{"compound": "Mg2TiGeO6", "space_group": "R3", "system": "+1% uniaxial strain along [0001]", "method": "LDA", "hole eff. mass (directional harmonic avg.) [m_0]": 1.458, "energy difference ΔE with respect to the unstrained lattice [meV atom⁻¹]": 0.657, "uniaxial stress (tension positive) [GPa]": 2.496}
{"compound": "InAgO", "space_group": "P4/mmm", "method": "RPBE", "volume per atom [Å³/atom]": 19.1}